Calculated properties

r2SCAN+rVV10 on rev-vdW-DF2 geometries predicts that an ordered monolayer of the carboxylic acid C13H26O2 (R-COOH → RCOO* + ½ H2, R = dodecyl) on bare Ir(111) surface (5.24 molecules per nm², 1 per cell) (remark: not checked against measurements) has a work function of the bare surface of 5.64 eV.